First-principles data

Calculations on the Ti<sub>W</sub> defect in WB<sub>2</sub> in R-3m (7.14% Ti-doped) with DFT (LDA) yield a density of states within about 0.4 eV of the Fermi energy of 0.282 states/eV per atom.